First-principles data

compound; system; theory; remark; minimum bond distance r_min(Si–O) [Å]; largest bond length d(Si–O) [Å]; Si–Cl bond length to the adsorbate [Å]
dried amorphous SiO2 substrate with exposed, strained silicon sites and 1.4 × 10¹⁴ free OH groups per cm²; "surface Si atom (bonded to 4 O, and to Cl of the adsorbate; 1.1 Å below the adsorbate-free surface's top heavy atom) beside intact adsorbed HfCp2Cl2, surface coverage 0.69 nm⁻²"; r²SCAN+rVV10; "one small patch, and a learned potential made the glass; the surface is metastable, as it has a lower form"; 1.66; 1.75; 2.26